Simulation summary

Si(111), with one H on each top Si atom, band of the Si-H stretch of SiH bonded to three Si (the lower in wavenumber of 2 such; 2 modes per cell) at the reacting site after the step Si-H* + Hf(NEtMe)4 → Si-Hf(NEtMe)3* + HNEtMe, 1.2 nm² cell; r2SCAN+rVV10 (remark: the product may have lower forms); mean harmonic wavenumber weighted by IR intensity: 2118 cm⁻¹; Morse-corrected vibrational frequency: 2037 cm⁻¹; harmonic frequency with H replaced by D: 1523 cm⁻¹
amorphous SiO2 surface model (OH coverage = 4.1 nm⁻²), band of the bend of OH bonded to Mo and Si (one mode per cell) at the reacting site before the step O-H* + O-MoCl4* → (O)2MoCl3* + HCl (earlier: MoCl5 binds at O-H and loses Cl as HCl), slab model with a cell area of 1.5 nm²; DFT-PBEsol (remark: such values missed their lab check in r2SCAN+rVV10; one small patch, and a learned potential made the glass); harmonic frequency: 1261 cm⁻¹